θ-Al₂O₃, hydrogen–gallium defect pair (Hᵢ–Ga_Al), charge -1, C1 symmetry
functional: PBEsol at r2SCAN's lattice
average distance between the defect H atom and 2 neighboring Al atoms: 1.629 Å

fcc Ir symmetric tilt Σ5 (210)/[001] GB with Ti solute, substituting for Ir 2.8 Å from the boundary plane, one solute atom per 0.83 nm²
functional: r2SCAN meta-GGA
remark: this method missed its lab check
ΔE_seg (bulk Ir substitutional reference, negative = exothermic segregation): -0.12 eV

(0001) graphite surface, one impact of a neutral 80 eV Ar atom, incident along the normal, aimed at a point 0.1 Å from the middle of the widest gap between the top atoms, on a line that passes 1.32 Å from C at the top and 1.36 Å from C at the top, slab at 0 K, depths below the host's highest atom, negative above it
functional: r2SCAN molecular dynamics
remark: one trajectory, not a mean
depth of the incident particle at 20.2 fs: 0.04 Å
depth of the incident particle at 26.8 fs: 0.68 Å
depth of the incident particle at 149 fs: 1.19 Å
depth of the incident particle at 324 fs: 0.69 Å
depth of the incident particle at 506.3 fs: -1.22 Å
depth of the incident particle at 699.1 fs: -0.34 Å

amorphous In-Zn oxide (In:Zn = 1:3), metal with a share of the trapped electrons at an O vacancy holding one H (charge -1; with two electrons trapped on metals)
functional: LAK on r2SCAN geometries
remark: such values missed their lab check; a learned potential made the glass; most sites may ionize in a larger cell; some sites aren't minima in HSE06; some sites include a lasting rearrangement of the glass; most sites are probably less stable than at charge +1
mean abs(C_Q) of ⁶⁷Zn over 14 sites coordinated by 3 O: 22.3 MHz

stibnite Sb₂S₃ [No. 62], molybdenum interstitial defect
functional: r2SCAN+rVV10
remark: the spin is unsure; a lower state may be missing
unpaired electron number in the q = -4 state: 2

HfZrO4 [Pc], W on Hf's site next to a vacancy of Hf, polar orthorhombic phase, Hf and Zr in alternate (001) planes, charge -3, spin 1/2, about C1 symmetry, nucleus: W with 7 O at 1.82 to 2.32 Å, part of the defect and with the most spin
functional: PBEsol on HSE06 geometries
remark: transition-metal guests' couplings missed their lab check; the orbital term is left out, and may be large; the isotropic part lacks core polarization
¹⁸³W anisotropic HFCC (A∥ − A_iso)/2: 30.9 MHz

amorphous Ga-Zn-O with Ga:Zn = 5:1, Ga atom (bonded to 4 O; 2.43 Å from the defect) at interstitial H (charge -1; as a hydroxyl; nearest metals Ga at 2.4 Å, Ga at 2.5 Å, Ga at 2.8 Å, Ga at 3.0 Å and Ga at 3.2 Å)
functional: HSE06 on r2SCAN geometries
remark: such values missed their lab check; a learned potential made the glass; metals trap two of the electrons; includes a lasting rearrangement of the glass
⁷¹Ga quadrupolar coupling constant C_Q: 18.9 MHz

Si₃H₈ adsorbed on Si-terminated IrSi(011) (b < a < c) precovered with 5.1 F nm⁻², 1.57 nm² cell
functional: r2SCAN+rVV10//rev-vdW-DF2
remark: the same calculation in rev-vdW-DF2 missed its lab check on clean surfaces; an adsorbed state may be short-lived; it may split as it lands
adsorption energy E_ads (negative = bound): -1.00 eV

monoclinic HfO₂, zirconium–zirconium defect pair (Zr_Hf–Zr_Hf), charge -1, spin 1/2, about C1 symmetry, nucleus: Zr with 7 O at 2.10 to 2.27 Å, part of the defect, 3.29 Å from the atom with the most spin
functional: r2SCAN on HSE06 geometries
remark: not checked against measurements
⁹¹Zr quadrupole coupling constant C_Q: -17.3 MHz

amorphous In-Ga oxide (In:Ga = 2:1), O atom (bonded to 3 In and 1 Ga; 2.57 Å from the defect) at an O vacancy holding one H (charge +1; as H on metal; the missing O was bonded to 2 In and 2 Ga; nearest metals Ga at 2.0 Å, In at 2.0 Å, In at 2.2 Å, Ga at 2.5 Å and Ga at 3.7 Å)
functional: r2SCAN meta-GGA
remark: such values missed their lab check; a learned potential made the glass
¹⁷O NMR quadrupolar coupling parameter C_Q: -1.78 MHz
asymmetry parameter η of the electric field gradient tensor: 0.65

amorphous In-Zn-O with In:Zn = 1:1, O atom (bonded to 4 Zn; 3.16 Å from the defect) at interstitial H (charge -1; as H on metal; nearest metals In at 1.8 Å, In at 2.7 Å, Zn at 2.9 Å, In at 2.9 Å and Zn at 3.5 Å)
functional: r2SCAN meta-GGA
remark: such values missed their lab check; a learned potential made the glass; the structure isn't a minimum in HSE06; usually not the lowest form at this charge; the sign means little, as η is near 1
¹⁷O NMR quadrupolar coupling parameter C_Q: 2.27 MHz
asymmetry parameter η of the electric field gradient tensor: 0.98

a bilayer of α-In2Se3-type In2S3 (fourfold side up) on α-In2Se3-type In2S3 (fourfold side down) sliding from AbBcA BcAaB to AbBcA CaBbC stacking, sites lettered from the bottom, anions in capitals
functional: optB86b-vdW
remark: not checked against measurements
peak interlayer shear stress (out of AbBcA BcAaB stacking): 411 MPa

amorphous In-Zn-O with In:Zn = 5:1, H atom (neighbours In at 1.84 Å (which has 4 O), In at 2.18 Å (4 O); nearest O at 2.62 and 2.73 Å) at an O vacancy holding one H (charge -1; as H on metal; the missing O was bonded to 4 In; nearest metals In at 1.7 Å, In at 2.4 Å, In at 2.4 Å, In at 2.8 Å and Zn at 3.4 Å)
functional: r2SCAN meta-GGA
remark: such values missed their lab check, which had only other elements; a learned potential made the glass; metals trap two of the electrons, and in HSE06 such forms are almost never as stable as charge +1
²H quadrupole coupling constant C_Q: 0.046 MHz
asymmetry parameter η of the electric field gradient tensor: 0.27

fifth transition state in the aqueous oxidation of the Si-H bond of SiF3-H by H2O2 with F⁻, 3 further explicit waters, etchant at 1 mol/L, its parts already together, multistep oxidation; at this point: H-O forms, Si-H breaks and O-O breaks
functional: ωB97M-V/SMD//B3LYP-D4
Wiberg bond order between the central Si and the leaving H: 0.57
central Si atomic charge (IAO): 1.80 e
charge of the departing H atom in the intrinsic atomic orbital basis: -0.22 e

gaseous Ni(CO)3, name: tricarbonylnickel
functional: binary-encounter-Bethe (BEB) theory on G0W0 levels//ωB97X-D3(BJ)
remark: not checked against measurements
total ionization cross section at an incident electron energy of 70 eV: 12.5 Å²
total ionization cross section at an incident electron energy of 100 eV: 13.1 Å²
total ionization cross section at an incident electron energy of 200 eV: 11.8 Å²
total ionization cross section at an incident electron energy of 500 eV: 7.89 Å²
total ionization cross section at an incident electron energy of 1000 eV: 5.07 Å²

amorphous SrTiO3, reaction Sr-O + H2 → Sr-H + H-O of one molecule with one Sr-O bond, at one 2.55 Å bond picked for a low transition state, with the attacked Sr bonded to 8 O, and the leaving O to 2 Ti and 2 Sr at angles of 99°, 118° and 155° to the bond, at the transition state
functional: r2SCAN+rVV10
remark: a learned potential made the glass; other bonds change too; reducing the cations instead may be far more favourable; the attacked bond doesn't fully break
imaginary wavenumber ν̃‡ with the spectator glass atoms fixed: 280 1/cm
internuclear distance r between the attacked strontium and the leaving oxygen: 2.86 Å
Sr–H attack distance (target atom to the attacking atom of the molecule): 2.49 Å
H(attacking)–H(transferred) distance: 0.95 Å
distance between the leaving O and the transferred H: 1.28 Å

BaTiO₃-based perovskite alloy with 2 Ca on the Ba sublattice and 2 Zr on the Ti sublattice per 8 formula units, one quasi-random cell, stress-free, space group Cm, pseudocubic axes a ≤ b ≤ c
functional: r2SCAN+rVV10
remark: not checked against measurements; its symmetry isn't settled
unit cell parameter a: 3.992 Å
b lattice parameter: 3.992 Å
cell length c: 4.123 Å
volume per f.u.: 65.72 Å3
avg. ∠M–X–M (X = anion linking MX₆ octahedra): 171.3 °
largest deviation of α, β or γ from 90°: 0.4 °

antipolar o-ZrO₂ (Pbca) with 12.5% Y cation substitution compensated by 3.12% vacancies on the O sublattice, clamped to the polar phase's (111) plane at -2% biaxial strain, in its own lowest orientation, one quasi-random Zr28Y4O62 cell
functional: HSE06 on r2SCAN+rVV10 geometries
remark: not checked against measurements
computed E_gap (counting any defect levels): 5.35 eV

M-phase (P21/c) Hf₀.₅Zr₀.₅O₂ (111) film with 6 layers of metal ions and vacuum on both sides, Hf and Zr in alternate planes, bare, doped with 1 La for Hf and 1 interstitial H per 49 Å² cell, dopants in the outermost cation layer
functional: one-shot HSE06 on r2SCAN+rVV10 orbitals and geometries
remark: the same calculation in r2SCAN+rVV10 missed its lab check
ΔE_seg referenced to the film's central layers (negative if exothermic): -2.834 eV per La

isolated Ag atom dissolved in a-SiOₓ of composition x = 1.5, charge 0, mean over cells
functional: HSE06 on r2SCAN geometries
remark: not checked against measurements; the glass is a bond-switching model; charge or spin leaves the guest in some cells
activation barrier for moving 10 Å from the ground-state site: 1.20 eV

amorphous In-Ga-Zn oxide (In:Ga:Zn = 2:1:3), O atom (bonded to 1 In and 3 Zn; 3.72 Å from the defect) at interstitial H (charge +1; as a hydroxyl; nearest metals In at 2.4 Å, Zn at 2.4 Å, Zn at 2.5 Å, Zn at 2.6 Å and Zn at 2.7 Å)
functional: r2SCAN meta-GGA
remark: such values missed their lab check; a learned potential made the glass
¹⁷O NMR quadrupolar coupling parameter C_Q: 1.29 MHz
asymmetry parameter η of the electric field gradient tensor: 0.71

clean (0001) surface of cobalt, Mo atom (in ClMoO2; bonded to 2 O and Cl, and to Co of the surface) of the adsorbed product of the step MoO2Cl2 → MoO2Cl* + Cl*, coverage 1.19 per nm²
functional: PBEsol ΔSCF on r2SCAN+rVV10 geometries
remark: not checked against measurements; the product may have lower forms; less sure for a transition metal in a compound
Mo 3d5/2 CLS (reference: Mo bonded to 2 O and 2 Cl in MoO₂Cl₂ gas, adsorbate-free surface WF added): -4.81 eV

decomposition of chemisorbed or physisorbed CH₃NH₂ to surface-bound CH₃NH and H on Al/Ru-terminated RuAl(110)
functional: RPBE//rev-vdW-DF2
remark: not checked against measurements
reaction energy for separately adsorbed reactants and products: -0.02 eV

a free-standing (001) film of 8 cation layers cut from polar orthorhombic (Pca21) ZrO2, polar axis c, bare, faces named by its polarization as cut
functional: r2SCAN+rVV10
remark: not checked against measurements; the film left that phase as it relaxed, and what it became depends on the search
surface excess stress per side of the slab, parallel to the 5.06 Å cell axis (negative if compressive): 0.23 N/m
half the slab's total excess 2D stress perpendicular to the 5.06 Å lattice vector (tensile positive): 4.46 N/m